Simulation summary

- an As vacancy with added H near the interface of pseudomorphic In0.5Ga0.5As on InP(001), 0.8 Å into the In0.5Ga0.5As from interface 1: DFT (r2SCAN) (remark: one site in one model; one charge is only metastable; the same calculation in HSE06 missed its lab check) (+1/0) charge transition level above the VBM of In0.5Ga0.5As -0.37 eV, (0/-1) charge transition level above the VBM of In0.5Ga0.5As 0.58 eV, (-1/-2) charge transition level above the VBM of In0.5Ga0.5As 0.78 eV
- interstitial H near the interface of Al2O3 on In0.5Ga0.5As(110), 0.1 Å into the In0.5Ga0.5As from interface 2, the lower (110) face of In0.5Ga0.5As against Al2O3, bonded to 1 As at charge +1, bonded to 1 Ga at charge -1: hybrid DFT (HSE06) (remark: one site in one model; a metastable level; this method missed its lab check) (0/-1) charge transition level above the VBM of In0.5Ga0.5As 0.04 eV, E_CBM(In0.5Ga0.5As) − ε(0/-1) 0.48 eV, Fermi level above the amorphous Al2O3 VBM at which charge states 0 and -1 have equal formation energy 3.31 eV, depth of the (0/-1) defect level below the conduction band edge of amorphous Al2O3 2.12 eV